Computed values

| compound | space group | case | theory | remark | result |
|---|---|---|---|---|---|
| monoclinic HfO2 | - | F substituting for O adjacent to Si substituting for Hf, charge 0, spin 1/2, on the O site with 3 Hf at a mean 2.08 Å, about C1 symmetry, nucleus: O with 3 Hf at 2.09 to 2.16 Å, 2.49 Å from the atom with the most spin | PBEsol on HSE06 geometries | - | ¹⁷O isotropic hyperfine coupling constant -28.8 MHz; A_dip(¹⁷O) (A∥ = A_iso + 2A_dip) -4.11 MHz; spin-up minus spin-down electron count in the atom's Voronoi cell 0.043 electrons |
| α-Al2O3 | - | C substituting for Al adjacent to a vacancy on the Al sublattice, charge 0, spin 1, about C1 symmetry, nucleus: O with 3 Al at 1.87 to 1.94 Å, 9.36 Å from the atom with the most spin | DD-PBE0 on HSE06 geometries | the ground state is unsure | ¹⁷O isotropic hyperfine coupling constant -28.9 MHz; A_dip(¹⁷O) (A∥ = A_iso + 2A_dip) -63.7 MHz; quadrupolar coupling constant χ of oxygen-17 -13.9 MHz; spin-up minus spin-down electron count in the atom's Voronoi cell 0.824 electrons |
| HfZrO4 | Pc | Ti on Hf's site next to interstitial H, polar orthorhombic phase, Hf and Zr in alternate (001) planes, charge 0, spin 1/2, about C1 symmetry, nucleus: O with 1 H at 0.97 Å, 1 Ti at 2.15 Å, 1 Hf at 2.26 Å and 1 Zr at 2.33 Å, 2.15 Å from the atom with the most spin | DD-PBE0 on HSE06 geometries | - | ¹⁷O isotropic hyperfine coupling constant 2.98 MHz; A_dip(¹⁷O) (A∥ = A_iso + 2A_dip) -1.20 MHz; quadrupolar coupling constant χ of oxygen-17 -6.16 MHz; spin-up minus spin-down electron count in the atom's Voronoi cell 0.008 electrons |